Calculated properties

crystal, symmetry, system, method, result
La4MoS2SeTe8, "Cm, #8", -, rev-vdW-DF2, volume 29.4 Å³/atom
C5TaTi5, "P-1, #2", -, r²SCAN+SOC, density of states within about 0.4 eV of the Fermi level 0.347 states/eV per atom
BiCaCu, "P4/nmm, #129", "Sb_Bi, substituted fraction x = 1/8", DFT-r2SCAN, substitution energy -0.57 eV
Nb5RhTa2, "I4/mmm, #139", "neutral V_Rh, 32-site supercell", DFT-HSE06, density of states within about 0.4 eV of the Fermi level 0.727 states/eV per atom
BaB2GeO6, R-3, "Al substituting for B, 25% Al", DFT-HSE06, computed widest gap near the Fermi level 5.145 eV; computed gap between filled and empty levels 5.145 eV
6R-tantalum disulfide, "R3m, #160", "Ti_Ta (site 1 of 2), substituted fraction x = 1/8", r²SCAN+D3(BJ), lattice constant a 3.345 Å; lattice constant c 35.69 Å; mean distance from the doped site to its 6 nearest neighbours 2.427 Å; change in volume per atom 0.012 %
Ge7Si3, "I-4m2, #119", "In_Ge (site 3 of 4), substituted fraction x = 1/21", DFT-r2SCAN, lattice constant a 3.965 Å; lattice constant c 28.32 Å; mean distance from the doped site to its 4 nearest neighbours 2.573 Å; change in volume per atom 1.615 %
Cd6S5Se, Cm, -, HSE06@PBE, computed band gap 1.84 eV
Co10HfLa, "Pmmm, #47", "neutral La_i, 24 atoms per supercell, pure elements as reference", DFT-PBEsol, formation energy 3.62 eV
InPt2Sc3, "P4/mmm, #123", "(101)-oriented surface, 12.6 Å thick film", SG4, work function 3.68 eV
gallium vanadate, "Pnc2, #30", -, SevenNet-0+D3(BJ) (machine-learned potential), bulk modulus 168 GPa
NiAs-type molybdenum mononitride, -, -, HSE12, density of states within about 0.4 eV of the Fermi level 0.357 states/eV per atom